Simulation summary

LaHfNbIr2 (I-4m2) by r2SCAN => principal EFG component V$_{zz}$ at the Hf site 27.4 ×10²¹ V/m²
gallium selenide Ga$_{7}$Se$_{10}$ (R32, rhombohedral), n-type conduction by HSE06 => Seebeck coefficient S at room temperature and doping concentration 1e+21 cm⁻³ -60 μV K⁻¹
Sr$_{3}$Co$_{2}$O$_{4}$Cl$_{2}$ (I4/mmm, tetragonal) by r2SCAN+U => Sr root mean square displacement (1D RMSD) at 298 K 0.083 Å, Co root mean square displacement (1D RMSD) at 298 K 0.076 Å, O root mean square displacement (1D RMSD) at 298 K 0.089 Å, Cl root mean square displacement (1D RMSD) at 298 K 0.105 Å
lithium silver uranium bromide Li$_{2}$AgUBr$_{8}$ (P-1, triclinic) by r2SCAN+U shifted to the HSE06 gap => α$_{dir}$(589 nm) 8.9 per μm
barium bismuth fluoride BaBiF$_{6}$ (P4$_{2}$/mcm, tetragonal) by r2SCAN => electron effective mass m* 26.00 m_0
lithium osmium oxide Li$_{2}$OsO$_{4}$ (P-1, triclinic) by r2SCAN => principal EFG component V$_{zz}$ at the Os site 22.6 ×10²¹ V/m², (V$_{xx}$ − V$_{yy}$)/V$_{zz}$ at the Os site 0.78, magnitude of C$_{Q}$(Os) 469 MHz, max. NQR freq. (Os) 257 MHz
Pd-Au-Zn compound Pd$_{2}$Au$_{2}$Zn$_{7}$ (C2/m, monoclinic) by r2SCAN => magnitude of C$_{Q}$(Au) 184 MHz, max. NQR freq. (Au) 101 MHz
radium bismuth fluoride Ra$_{2}$BiF$_{8}$ (Imm2, orthorhombic) by r2SCAN shifted to the HSE06 gap => real part of the refractive index for E ∥ a at 589 nm 1.84, index of refraction along b at a wavelength of 589 nm 1.97, n$_{c}$(589 nm) 1.70
C$_{20}$H$_{10}$F$_{2}$N$_{2}$O$_{2}$ (P-1, triclinic), S incorporated on the F sublattice (SF), in equilibrium with the phases into which the crystal would decompose by r2SCAN+rVV10 with HSE06 band edges => defect formation energy with E$_{F}$ halfway between the VBM and CBM 0.38 eV
W-Ru-Ir compound WRu$_{2}$Ir (Amm2, orthorhombic) by r2SCAN => principal EFG component V$_{zz}$ at the Ir site -9.87 ×10²¹ V/m², (V$_{xx}$ − V$_{yy}$)/V$_{zz}$ at the Ir site 0.18, magnitude of C$_{Q}$(Ir) 195 MHz, max. NQR freq. (Ir) 97.9 MHz
CrO3 (P21/c) by r2SCAN+rVV10 => Cr root mean square displacement (1D RMSD) at 298 K 0.157 Å, O root mean square displacement (1D RMSD) at 298 K 0.189 Å
CuSe (Cmcm) by r2SCAN => luminous transmittance of a 10 nm thick film 52 %
cesium copper vanadium chloride CsCuVCl$_{6}$ (C2, monoclinic) by r2SCAN with spin–orbit coupling => copper orbital moment m$_{orb}$ for the [0.72 0 1] spin direction 0.025 μ_B, vanadium orbital moment m$_{orb}$ for the [0.72 0 1] spin direction -0.036 μ_B
Fe2Sb3As (Pm) by r2SCAN with spin–orbit coupling => arsenic orbital moment m$_{orb}$ for the [0.41 0 1] spin direction -0.001 μ_B, arsenic orbital moment m$_{orb}$ for the [1 0 −0.29] spin direction 0.003 μ_B
α-cristobalite AlPO$_{4}$ by r2SCAN => largest component of the Pockels tensor 0.30 pm/V, largest EO figure of merit n³r 0.96 pm/V, maximum electro-optic figure of merit n³r/ε (ε along the field) 0.25 pm/V
Zr3Ir2Sn3 (P-62m), 193Ir Mössbauer spectrum by r2SCAN => Ir quadrupole splitting 2.59 mm/s, principal EFG component V$_{zz}$ at the Ir site 16.8 ×10²¹ V/m², (V$_{xx}$ − V$_{yy}$)/V$_{zz}$ at the Ir site 0.00
2H beta-GaSe, holes in the valence band by r2SCAN with spin–orbit coupling => Seebeck coefficient S at T = 600 K and doping concentration 1e+21 cm⁻³ 43 μV K⁻¹
V6CrGa (Amm2) by r2SCAN with spin–orbit coupling => magnetic anisotropy energy density 0.020 MJ/m³
Ca(Cr$_{x}$Al$_{1-x}$)$_{2}$O$_{4}$ (x = 0.75) (Pnma, orthorhombic), random mixed crystal by r2SCAN+U => total spin moment per atom 0.00 μ_B/atom
Sr5In3 (I4/mcm), neutral Sr vacancy, site 4c at 0 0 0, Sr-rich by r2SCAN (remark: ends as In on Sr's site beside a vacancy of In) => energy of formation 1.08 eV
CdSe/InP0.6875Sb0.3125 on InAs0.9375Sb0.0625(110) by HSE06 with spin–orbit coupling => computed band gap E$_{g}$ of InP$_{0.6875}$Sb$_{0.3125}$ 0.534 eV
C10H10AuN2S8 (P-1), 197Au Mössbauer spectrum by r2SCAN+rVV10 => Au quadrupole splitting 1.66 mm/s, principal EFG component V$_{zz}$ at the Au site 14.9 ×10²¹ V/m², (V$_{xx}$ − V$_{yy}$)/V$_{zz}$ at the Au site 0.55
rhombohedral LaAlO$_{3}$ (R-3c, rhombohedral), Sr-vacancy pair (SrLa–VAl) by HSE06 (remark: a level of Sr_La–v_Al may be missing; shallow levels aren't counted) => most negative stable charge state -4 e
strontium iridium indium silicide Sr$_{2}$Ir$_{2}$InSi (P4mm, tetragonal) by r2SCAN => principal EFG component V$_{zz}$ at the Ir site 10.6 ×10²¹ V/m², (V$_{xx}$ − V$_{yy}$)/V$_{zz}$ at the Ir site 0.89, magnitude of C$_{Q}$(Ir) 210 MHz, max. NQR freq. (Ir) 118 MHz